## MgAl2SiN4 (103) surface [No. 121]
r²SCAN+rVV10 results
surface energy per unit area: 3.10 J m-2

## double perovskite Ba2InTaO6
G0W0 with the Bethe-Salpeter equation (from r²SCAN) results
theoretical optical energy gap from BSE on top of G0W0: 5.35 eV
lowest direct exciton energy (G0W0+BSE): 5.35 eV
theoretical E_b of the optical-gap exciton: 1.08 eV